Within PW91, Mg$_{3}$Hg$_{2}$S$_{4}$Se (R3m, #160) (-1% biaxial strain in the (0001) plane) is found to have an average electron effective mass of 0.11 m0.
GaIn$_{3}$Te$_{4}$ (P3m1, #156) (-2% biaxial strain in the (0001) plane) was studied in PBE+D3(BJ), where its hole effective mass m$_{h}$* harmonically averaged over directions equals 0.147 m0, its strain-induced change in total energy equals 6.159 meV/atom and its mean in-plane stress σ$_{∥}$ (positive = tensile) equals -1.411 GPa.
A 2D sheet of SnHfS$_{4}$ was studied in DFT-HSE06, where its electron affinity (EA) equals 6.04 eV.
Co$_{2}$Mo$_{2}$TiSi$_{3}$ (Cmcm, #63) (at 6 GPa) was studied in DFT-PBE, where its cell parameter a equals 3.483 Å, its b equals 9.858 Å, its c equals 12.06 Å, its calculated density equals 7.089 g cm⁻³, its mean nearest-neighbour distance equals 2.328 Å and its shortest Mo–neighbor distance in the first coordination shell equals 2.535 Å.
NbTaO$_{5}$ (P2/m, #10) (-1.5% biaxial strain in the (100) plane) was studied in PBE0@PBE, where its calculated minimum direct band gap equals 5.328 eV.
Ga$_{5}$Ba (P6/mmm, #191) was studied in DFT-r2SCAN, where its min. optical phonon freq. at Γ (imag. as negative) equals 60.30 cm^-1.
Within DFT-PBE, vacancy-ordered double perovskite cesium hexachlorostannate (-3% biaxial strain in the (110) plane, other dimensions held) is found to have a mean nearest-neighbour distance of 2.745 Å, a shortest Cs–neighbor distance in the first coordination shell of 3.694 Å and a maximum first-shell bond length around cesium of 3.806 Å.
Within DFT-PBEsol, Bi$_{2}$Mg$_{2}$Ca (P$\bar{3}$m1, #164) is found to have an average electron effective mass of 0.05 m0.